Computed values

crystal  symmetry  method  remark  hole effective mass (harmonic mean over directions) [m0]
CaCdMg2Se4  #8  GLLB-SC  doubtful  1.631